Compound & Space group & System & Theory & Remark & Result \\
\hline
Si(110):H with one Si–H bond per top-layer atom & - & reaction Si-H* + PCl3 → Si-Cl* + PHCl2, 1.25 nm² cell & HSE06-D3(BJ)//r2SCAN+rVV10 & r2SCAN+rVV10 missed its lab check on barriers & activation barrier (from the adsorbed state) 1.88 eV; transition-state energy (relative to the separated reactants) 1.46 eV \\
Zr-doped SrTiO3 perovskite (1 Zr replacing Ti per 4 f.u.) & - & (001) film at +2% biaxial strain, space group P1 & r2SCAN+rVV10 & not checked against measurements; for one orientation of the dopants & mean bond length of Sr 2.749 Å; shortest bond of Sr 2.576 Å; effective coordination number of Sr 10.3; largest displacement of Sr from its ideal site 0.17 Å; mean bond length of Zr 2.076 Å; shortest bond of Zr 2.048 Å \\
clean Si0.75Ge0.25(001)-(2×1), coherently strained to the Si lattice constant (−1.0%) & - & reaction GeH4(g) → GeH3* + H* (dissociative adsorption) at the two atoms of one dimer (bare Si and bare Si), 2.36 nm² cell & transition-state theory on rev-vdW-DF2//r2SCAN+rVV10 & r2SCAN+rVV10 missed its lab check on barriers; one random arrangement of the alloy & log10 of the rate of crossing the barrier in s⁻¹ (from the gas at 1 Torr, per free site, 400 °C) 2.1; log10 of the rate of crossing the barrier in s⁻¹ (from the gas at 1 Torr, per free site, 600 °C) 2.4; log10 of the rate of crossing the barrier in s⁻¹ (from the gas at 1 Torr, per free site, 800 °C) 2.5; log10 of the rate of crossing the barrier in s⁻¹ (from the gas at 1 Torr, per free site, 1000 °C) 2.7; log10 of the rate constant of crossing the barrier in s⁻¹ (from the adsorbed state, 400 °C) 9.4; log10 of the rate constant of crossing the barrier in s⁻¹ (from the adsorbed state, 600 °C) 10.0 \\
4H-SiC(000-1), with one H on each top C atom & - & O atom (in OH; bonded to H, and to C of the surface) of reacted atomic O (turned into OH (with H from the slab, on C)), coverage 1.02 per nm² & PBEsol ΔSCF on r2SCAN+rVV10 geometries & not checked against measurements; other products may be lower & core-level O 1s binding-energy shift (relative to O bonded to 2 H in gaseous H2O) -3.81 eV \\
unsupported (111) nanosheet comprising 5 cationic layers of c-HfO2 (Fm-3m) & - & in-plane lattice relaxed, with areas as cut, bare, held to its symmetry & one-shot HSE06 on r2SCAN+rVV10 orbitals and geometries & not checked against measurements; keeps its phase only while its symmetry is held; the k-mesh can miss a band edge & ionisation energy (mean of both faces) 8.18 eV; electron affinity (mean of both faces) 2.44 eV; calculated band gap (counting any surface states) 5.74 eV \\
one Ti atom on free-standing monolayer 1T-PtSe2 with two Se vacancies, one in each face and as close as they can be & - & - & RPBE on r2SCAN+rVV10 geometries & the same calculation in r2SCAN+rVV10 missed its lab check; a lower state that displaces an atom of the sheet isn't counted & binding energy (at its deepest site, against the free atom, positive if bound) 5.71 eV \\
the aqueous cleavage of the Ge-Si bond of GeH2-Si on an edge of a ten-atom cage cut from silicon and capped with H, as on a (100) face, with Si elsewhere (a cluster model of SiGe) by HF & - & 3 further explicit waters, etchant at 1 mol/L, direct path with no adduct & r2SCAN-D4/SMD//B3LYP-D4 & this method missed its lab check; ωB97M-V's barriers for Ge and SiGe are far above those from measured etch rates & Gibbs energy barrier at 25 °C (largest rise from the reactants or any minimum reached first) 167.7 kJ/mol; log10 of the Eyring rate per bond in s⁻¹ (25 °C, 1 mol/L of etchant) -16.6 \\
vanadium on Mo's site in free-standing monolayer 2H-MoTe2 & - & - & HSE06 & a hybrid suits the metal reservoir poorly; a lower bound, as the guest's own compounds aren't counted; not checked against measurements & formation energy when neutral (Mo-rich, with V from bcc V) 0.02 eV; formation energy when neutral (Te-rich, with V from bcc V) -0.98 eV \\
the gas-phase dissociative electron attachment e⁻ + CHF2OCH3 → CH3OCF2 + H⁻ & - & parent molecule: difluoromethyl methyl ether & B2GP-PLYP-D3(BJ)//ωB97X-D3(BJ) & not checked against measurements & thermochemical threshold energy at 0 K 3.80 eV \\
amorphous oxide with a metal composition of In:Ga:Zn = 1:1:2 & - & In atom (bonded to 6 O; 3.97 Å from the defect) at an O vacancy (charge +2; the missing O was bonded to 2 Ga and 1 Zn; nearest metals Ga at 2.1 Å, Zn at 2.4 Å, Zn at 3.1 Å, Ga at 3.2 Å and Zn at 3.5 Å) & LAK on r2SCAN geometries & such values missed their lab check, which had only other elements; a learned potential made the glass & quadrupole coupling C_Q of ¹¹⁵In -308 MHz \\
pseudomorphic V overlayer on Rh(111) & - & - & r2SCAN+rVV10 & this method missed its lab check on wetting; the slab's magnetism may be an artefact & energy per atom to add monolayer 1 from the unstrained bulk metal (negative if it wets) -0.11 eV; energy per atom to add monolayer 2 from the unstrained bulk metal -0.14 eV; energy per atom to add monolayer 3 from the unstrained bulk metal 0.13 eV; change in surface energy from the first monolayer, against the bulk metal -0.28 J/m²; binding energy per atom of the first monolayer against free atoms (positive if bound) 5.02 eV; energy per atom to bury the first monolayer under the substrate's top layer -1.12 eV \\
CH3CH(C)NCHCNCCH(ads) on Ni(111) & - & - & RPBE//rev-vdW-DF2 & the same calculation in rev-vdW-DF2 missed its lab check & formation energy (against CH4(g), NH3(g) and H2(g)) 12.55 eV \\
a-Si3N4 with 4.3 NH2/nm² and 4.3 NH/nm² & - & reaction N-H* + RuO4 → N-RuO3(OH)*, 1.16 nm² cell, gas at 10 Pa & transition-state theory on r2SCAN+rVV10 & this method missed its lab check on sticking probabilities; a lower path may exist; a spin crossing wasn't calculated; an electron probably moves on adsorption; its edge-sharing tetrahedra may be unusually reactive; its electronic state is in doubt; one patch of a glass that a learned potential made; the slab has a lower form; with estimated vibrations & log10 of the prefactor of the reaction from the adsorbed state in s⁻¹ (250 °C) 13.8; log10 of the rate constant of the reaction from the adsorbed state in s⁻¹ (250 °C) 2.2 \\
amorphous oxide with a metal composition of In:Ga:Zn = 2:2:1 & - & In atom (bonded to 5 O at 2.02 to 2.30 Å), defect-free, quenched sample 3 & r²SCAN & such values missed their lab check, which had only other elements; a learned potential made the glass & quadrupole coupling C_Q of ¹¹⁵In -246 MHz; field-gradient asymmetry η 0.77 \\
the reaction MoO2I2* → MoOI2* + O* on Mo(321) & - & - & harmonic transition-state theory on r2SCAN+rVV10//rev-vdW-DF2 & the same calculation in rev-vdW-DF2 missed its lab check on barriers; it probably has a faster way to split; further bonds break past the saddle & log10 of the forward rate constant in s⁻¹ (200 °C) 10.6; log10 of the forward rate constant in s⁻¹ (300 °C) 11.0; log10 of the forward rate constant in s⁻¹ (400 °C) 11.2; log10 of the reaction probability per collision from the gas (300 °C) 0.0 \\
amorphous ternary oxide containing indium and zinc in a mole ratio of 1 to 1 & - & O atom (bonded to 3 In and 1 Zn; 3.77 Å from the defect) at an O vacancy holding one H (charge -1; as H on metal; the missing O was bonded to 4 In; nearest metals In at 1.9 Å, In at 2.1 Å, In at 2.3 Å, In at 2.6 Å and Zn at 3.1 Å) & r²SCAN & not checked against measurements; a learned potential made the glass; it may ionize in a larger cell; metals trap two of the electrons, and in HSE06 such forms are almost never as stable as charge +1; without the cell's charged background, about 0.2 eV higher per unit of positive charge; with the core hole its sign may differ & initial-state O 1s binding-energy shift (relative to its element's mean in the defect-free film) -0.02 eV; initial-state O 1s binding-energy shift (relative to the same atom without the defect) -0.08 eV \\
am-InGaZnO4 & - & O atom (bonded to 2 In, 1 Ga and 1 Zn at 1.85 to 2.55 Å), defect-free, quenched sample 3 & HSE06 on r2SCAN geometries & such values missed their lab check; a learned potential made the glass & quadrupole coupling C_Q of ¹⁷O 2.97 MHz \\
gaseous TaF3Cl2⁺ & - & doublet, cation of: dichlorotrifluorotantalum & ωB97X-D3(BJ) & - & shortest Ta-F distance (center to ligand) 1.808 Å; longest Ta-F distance (center to ligand) 1.821 Å; shortest Ta-Cl distance (center to ligand) 2.364 Å; longest Ta-Cl distance (center to ligand) 2.413 Å; Cl-Ta-Cl angle 65 degrees; smallest Cl-Ta-F angle 88 degrees \\
the reaction Ta(CH3)(NH2)Cl2* → Ta(NH2)Cl2* + CH3* on N-terminated ε-TaN(10-11) & - & - & harmonic transition-state theory on optB88-vdW//rev-vdW-DF2 & the same calculation in rev-vdW-DF2 missed its lab check on barriers; the barrier may be too low, as DFT didn't follow the whole path & log10 of the forward rate constant in s⁻¹ (200 °C) 7.2; log10 of the forward rate constant in s⁻¹ (300 °C) 8.2; log10 of the forward rate constant in s⁻¹ (400 °C) 9.0; log10 of the backward rate constant in s⁻¹ (300 °C, per site at unit coverages) 3.4 \\
cubic Cu2O & Pn-3m & vacancy-H pair (Va_O–H_i), charge -1, atom: O with 4 Cu at 1.82 to 1.89 Å, 2.5 Å from the defect & r2SCAN ΔSCF & such values missed their lab check; less sure, as charge may have moved towards the hole & core-level O 1s binding-energy shift (relative to the perfect crystal) -0.92 eV; final-state (screening) part of the O 1s shift (relative to the perfect crystal) -0.13 eV \\
amorphous oxide with a metal composition of In:Ga:Zn = 1:3:2 & - & O atom (bonded to 1 In, 1 Ga and 1 Zn; 2.98 Å from the defect) at interstitial H (charge +1; as a hydroxyl; nearest metals Ga at 2.4 Å, Zn at 2.6 Å, In at 2.6 Å, Ga at 2.7 Å and Zn at 2.9 Å) & r²SCAN & such values missed their lab check; a learned potential made the glass & quadrupole coupling C_Q of ¹⁷O 5.03 MHz; field-gradient asymmetry η 0.56 \\
the Si vacancy on Si/Zr-terminated CrB-type ZrSi(111) & - & ideal cut, lowest-energy termination & PBEsol + transition-state theory with r2SCAN vibrations & the same calculation in r2SCAN missed its lab check on pure metals' adatoms & log10 of the defect's own diffusion coefficient in cm²/s at 300 °C (along [1-10]) -28.4; log10 of the surface mass-transport diffusivity δD in cm³/s at 100 °C (along [1-10], stoichiometric crystal) -79.7; log10 of the surface mass-transport diffusivity δD in cm³/s at 300 °C (along [1-10], stoichiometric crystal) -54.9; log10 of the surface mass-transport diffusivity δD in cm³/s at 400 °C (along [1-10], stoichiometric crystal) -48.0 \\
Ag & Fm-3m & r2SCAN structure & HSE06 & - & mean Fermi velocity 16.8 ×10⁵ m/s \\
van der Waals stack of 4 MoSe2 monolayers arranged as AbA/BcB/AbA/BcB & - & sites lettered from the bottom, anions in capitals, doped by two symmetric gates, carriers at 300 K, atoms held fixed, steps are vacuum above minus below, each extrapolated to the plane midway between the outermost atoms & LDA & the same calculation in r2SCAN+rVV10 missed its lab check & electrostatic potential step with 3×10¹³ electrons per cm² -54.7 mV \\